First-principles data

DFT-r2SCAN run on Zr2Ti4C3As3 (C2/c, No. 15) finished: plasma frequency = 3.45 eV, rms Fermi velocity = 3.01 ×10⁵ m/s, resistivity times mean free path = 13.7 ×10⁻¹⁶ Ω m², lowest plasma frequency = 3.13 eV, highest plasma frequency = 3.61 eV, resistivity times mean free path along best axis = 13.1 ×10⁻¹⁶ Ω m²
DFT-r2SCAN run on Ti4RuRh3 (P4/mmm, No. 123) finished: plasma frequency = 5.01 eV, rms Fermi velocity = 3.84 ×10⁵ m/s, resistivity times mean free path = 7.89 ×10⁻¹⁶ Ω m², lowest plasma frequency = 3.94 eV, highest plasma frequency = 5.47 eV, resistivity times mean free path along best axis = 6.57 ×10⁻¹⁶ Ω m²
DFT-r2SCAN run on Sc5Rh4Au (P4/mmm, No. 123) finished: plasma frequency = 4.36 eV, rms Fermi velocity = 5.89 ×10⁵ m/s, resistivity times mean free path = 16.9 ×10⁻¹⁶ Ω m², lowest plasma frequency = 3.92 eV, highest plasma frequency = 5.11 eV, resistivity times mean free path along best axis = 13.2 ×10⁻¹⁶ Ω m²
DFT-r2SCAN run on Rh2CuGe (P4/mmm, No. 123) finished: plasma frequency = 3.70 eV, rms Fermi velocity = 3.55 ×10⁵ m/s, resistivity times mean free path = 14.4 ×10⁻¹⁶ Ω m², lowest plasma frequency = 3.42 eV, highest plasma frequency = 4.21 eV, resistivity times mean free path along best axis = 11.2 ×10⁻¹⁶ Ω m²